mBJ run on Zn2Na2O3 [No. 14], under biaxial strain of -1.2% in the (100) plane finished: mean electron effective mass = 0.43 electron masses
DFT-PBE run on SiSn [R-3m], -1% biaxial strain in the (11-20) plane finished: calculated smallest direct gap = 0.413 eV
PET-OMat-S (machine-learned potential) run on AlZr6SiC4 [No. 187] finished: lowest optical phonon at the zone centre (negative if imaginary) = 54.93 cm⁻¹
DFT-PBEsol run on BaSO3 [No. 11] finished: mean distance from the Ba site to its 9 nearest neighbours = 2.825 Å